Calculated properties

crystal  symmetry  case  method  remark  result
(11-20)-oriented AgCuAl<sub>2</sub> surface  R3m, rhombohedral  7.2 Å film  DFT (PBEsol)  -  density of states within about 0.2 eV of the Fermi level 0.334 states/eV per atom
(11-20)-oriented AgAl surface  P-6m2, hexagonal  10.2 Å film  WC  -  density of states within about 0.2 eV of the Fermi level 0.283 states/eV per atom
FeB-type LaSi  -  -  PBE+D4  -  density of states within about 0.2 eV of the Fermi level 0.825 states/eV per atom
Fe4CoPt5  P4/mmm  (110) surface, 5.7 Å film  DFT (PBEsol)  -  density of states within about 0.2 eV of the Fermi level 1.125 states/eV per atom; spin polarisation near the Fermi level -50.52 %; largest spin moment on one atom 3.140 μB
WMo  Cmmm, orthorhombic  -  DFT (PBEsol)  -  density of states within about 0.2 eV of the Fermi level 0.537 states/eV per atom; mean Fermi velocity 7.597 10⁵ m/s
(100)-oriented MgPb surface  C2/m, monoclinic  5.5 Å film  vdW-DF2  doubtful  density of states within about 0.2 eV of the Fermi level 0.489 states/eV per atom
(100)-oriented Ti<sub>2</sub>Si<sub>3</sub>Ge surface  C2, monoclinic  6.4 Å film  optB88-vdW  -  density of states within about 0.2 eV of the Fermi level 0.664 states/eV per atom
(11-20)-oriented CoPd surface  P-6m2, hexagonal  9.3 Å film  DFT (PBEsol)  -  density of states within about 0.2 eV of the Fermi level 1.281 states/eV per atom; spin polarisation near the Fermi level -74.60 %; largest spin moment on one atom 1.998 μB